When Y2IrGa3 [Cm] is calculated with PBEsol, the average Ir-site bond length (10 nearest neighbors) is 2.879 Å.